crystal; theory; energy per atom referenced to the MoSi₂-type structure [meV atom⁻¹]
hexagonal WSi₂; MACE-MPA-0 (machine-learned potential); 71.99